{"compound": "tetragonal Ba2Pd4Sb3Sn", "space_group": "P-4m2", "system": "point defect v(Sb)[0] (5-fold site), 30-site supercell, all Δμ = 0 relative to the elemental phases", "method": "rev-vdW-DF2", "remark": "doubtful: it includes the strain energy of another functional's geometry", "formation enthalpy [eV]": 2.48}
{"compound": "tetragonal germanium monophosphide", "system": "point defect v(Ge)[0], in the germanium-rich limit, using a cell of 32 atoms", "method": "WC", "remark": "doubtful: it includes the strain energy of another functional's geometry", "formation enthalpy [eV]": 1.59}
{"compound": "monoclinic In6S2Se3", "space_group": "C2/m", "system": "point defect S(i)[0], 33-site supercell, all Δμ = 0 relative to the elemental phases", "method": "r2SCAN meta-GGA", "formation enthalpy [eV]": -0.27}
{"compound": "tetragonal ordered Ba0.5Sr2.5Mg2", "space_group": "P4/mmm", "system": "point defect v(Sr)[0] (site 1 of 3), 40-site supercell, all Δμ = 0 relative to the elemental phases", "method": "DFT (PBEsol)", "remark": "doubtful", "formation enthalpy [eV]": 1.43}
{"compound": "tetragonal GeNi3Se4", "space_group": "I-42m", "system": "point defect Se(Ge)[0], 32-site supercell, all Δμ = 0 relative to the elemental phases", "method": "DFT-LDA", "remark": "doubtful: it includes the strain energy of another functional's geometry", "formation enthalpy [eV]": 0.94}
{"compound": "NiVO4", "space_group": "C2/c", "system": "neutral O vacancy (3-fold site), 36-atom cell, from the pure elements", "method": "r2SCAN meta-GGA", "remark": "doubtful: it includes the strain energy of another functional's geometry", "formation enthalpy [eV]": 0.56}
{"compound": "rhombohedral B6Ce5Fe2", "space_group": "R-3m", "system": "point defect N(i)[0], 52-site supercell, all Δμ = 0 relative to the elemental phases", "method": "DFT (PBEsol)", "formation enthalpy [eV]": -1.62}
{"compound": "tetragonal Ge2Hf2Ta", "space_group": "P4/mbm", "system": "point defect v(Ge)[0], 30-site supercell, all Δμ = 0 relative to the elemental phases", "method": "TM", "remark": "doubtful: it includes the strain energy of another functional's geometry", "formation enthalpy [eV]": 3.89}
{"compound": "TaMo3S7Te", "space_group": "P3m1", "system": "neutral S vacancy (site 1 of 7), 36-atom cell, from the pure elements", "method": "r2SCAN+rVV10", "formation enthalpy [eV]": 3.30}
{"compound": "LaTiGe3", "space_group": "P63/mmc", "system": "neutral B interstitial, 30-atom cell, from the pure elements", "method": "LAK", "remark": "doubtful: it includes the strain energy of another functional's geometry", "formation enthalpy [eV]": 2.95}
{"compound": "VW4Ge2Si8", "space_group": "Fmm2", "system": "neutral Ge-on-W antisite (next to 3 Ge and 7 Si), 45-atom cell, from the pure elements", "method": "DFT (PBEsol)", "formation enthalpy [eV]": 4.11}
{"compound": "tetragonal In4SbSe3", "space_group": "I4/mmm", "system": "point defect Sb(Se)[0] (site 2 of 2), 32-site supercell, all Δμ = 0 relative to the elemental phases", "method": "HSE06 hybrid DFT", "remark": "doubtful: it includes the strain energy of another functional's geometry", "formation enthalpy [eV]": 0.84}
{"compound": "orthorhombic ordered Sn0.25Ge0.375Si0.375", "space_group": "Amm2", "system": "point defect H(i)[0], 32-site supercell, all Δμ = 0 relative to the elemental phases", "method": "TM", "remark": "doubtful: it includes the strain energy of another functional's geometry", "formation enthalpy [eV]": 1.06}
{"compound": "rhombohedral Cr3GaHfSe8", "space_group": "R3m", "system": "point defect v(Se)[0] (next to 3 Cr), 26-site supercell, all Δμ = 0 relative to the elemental phases", "method": "DFT (PBEsol)", "formation enthalpy [eV]": 2.37}
{"compound": "tetragonal CaY8", "space_group": "I4/mmm", "system": "point defect C(i)[0], in the yttrium-rich limit, using a cell of 27 atoms", "method": "WC", "remark": "doubtful: it includes the strain energy of another functional's geometry", "formation enthalpy [eV]": -0.89}
{"compound": "triclinic SSb2SeTe", "space_group": "P1", "system": "point defect v(Se)[0] (site 1 of 3), 30-site supercell, all Δμ = 0 relative to the elemental phases", "method": "BEEF-vdW", "remark": "doubtful: it includes the strain energy of another functional's geometry", "formation enthalpy [eV]": 1.05}
{"compound": "tetragonal AlAs4Ga2In", "space_group": "I-42m", "system": "point defect v(Al)[0], 32-site supercell, all Δμ = 0 relative to the elemental phases", "method": "HSE06 hybrid DFT", "remark": "doubtful: it includes the strain energy of another functional's geometry", "formation enthalpy [eV]": 4.58}
{"compound": "monoclinic PPt3Y", "space_group": "Pm", "system": "point defect Y(i)[0], 30-site supercell, all Δμ = 0 relative to the elemental phases", "method": "r2SCAN+SOC", "remark": "doubtful: it includes the strain energy of another functional's geometry", "formation enthalpy [eV]": 1.00}
{"compound": "cubic AgCuMgY", "space_group": "F-43m", "system": "point defect v(Mg)[0], 32-site supercell, all Δμ = 0 relative to the elemental phases", "method": "r2SCAN+SOC", "remark": "doubtful", "formation enthalpy [eV]": 1.88}
{"compound": "MgTiCu4In2", "space_group": "P4/mmm", "system": "neutral Cu vacancy, 32-atom cell, from the pure elements", "method": "PET-OMat-S (machine-learned potential)", "formation enthalpy [eV]": 0.32}
{"compound": "vacancy-ordered double perovskite potassium hexachlorotitanate(IV)", "system": "point defect v(Cl)[0], 36-site supercell, all Δμ = 0 relative to the elemental phases", "method": "SevenNet-l3i5 (machine-learned potential)", "formation enthalpy [eV]": 1.49}
{"compound": "orthorhombic AgCl2K5O2", "space_group": "Cmmm", "system": "point defect v(K)[0] (13-fold site), 30-site supercell, all Δμ = 0 relative to the elemental phases", "method": "SevenNet-l3i5 (machine-learned potential)", "formation enthalpy [eV]": 1.67}
{"compound": "orthorhombic AuK2Sb", "space_group": "Cmcm", "system": "point defect Au(K)[0], 32-site supercell, all Δμ = 0 relative to the elemental phases", "method": "PET-OMat-S (machine-learned potential)", "formation enthalpy [eV]": 0.74}
{"compound": "monoclinic Se2SnTe2Ti", "space_group": "P2/m", "system": "point defect v(Se)[0], 24-site supercell, all Δμ = 0 relative to the elemental phases", "method": "HSE06+D3(BJ)", "remark": "doubtful: it includes the strain energy of another functional's geometry", "formation enthalpy [eV]": 1.25}
{"compound": "orthorhombic Al6Ni5Pt", "space_group": "Pmmm", "system": "point defect O(i)[0], 24-site supercell, all Δμ = 0 relative to the elemental phases", "method": "r2SCAN+rVV10", "formation enthalpy [eV]": -1.38}
{"compound": "Pt5PdZn2", "space_group": "Pbam", "system": "neutral Zn-on-Pt antisite (site 3 of 3), 32-atom cell, from the pure elements", "method": "DFT-LDA", "remark": "doubtful: it includes the strain energy of another functional's geometry", "formation enthalpy [eV]": -0.65}
{"compound": "In5AlP5As", "space_group": "Cm", "system": "neutral Al-on-In antisite (site 5 of 5), 36-atom cell, from the pure elements", "method": "optB88-vdW", "remark": "doubtful: it includes the strain energy of another functional's geometry", "formation enthalpy [eV]": -0.98}
{"compound": "AuInCr4S8", "space_group": "F-43m", "system": "neutral Cr interstitial, 28-atom cell, from the pure elements", "method": "r2SCAN-L", "remark": "doubtful: it includes the strain energy of another functional's geometry", "formation enthalpy [eV]": 2.28}
{"compound": "K2Cu3Se4O12", "space_group": "P-1", "system": "neutral O vacancy (site 3 of 6), 42-atom cell, from the pure elements", "method": "DFT (PBEsol)", "remark": "doubtful", "formation enthalpy [eV]": 1.52}
{"compound": "hexagonal CoCuP2Sr2", "space_group": "P-6m2", "system": "point defect v(P)[0] (next to 3 Cu), 24-site supercell, all Δμ = 0 relative to the elemental phases", "method": "DFT (PBEsol)", "formation enthalpy [eV]": 3.38}
{"compound": "tetragonal Au5Cu4Mg", "space_group": "P4/mmm", "system": "point defect v(Cu)[0] (next to 8 Au and 6 Cu), 40-site supercell, all Δμ = 0 relative to the elemental phases", "method": "PET-OMat-S (machine-learned potential)", "formation enthalpy [eV]": 0.49}
{"compound": "monoclinic NaYO2 (sodium yttrium oxide)", "space_group": "C2/c", "system": "point defect Na(Y)[0] (site 2 of 2), 32-site supercell, all Δμ = 0 relative to the elemental phases", "method": "r2SCAN meta-GGA", "remark": "doubtful: it includes the strain energy of another functional's geometry", "formation enthalpy [eV]": 9.37}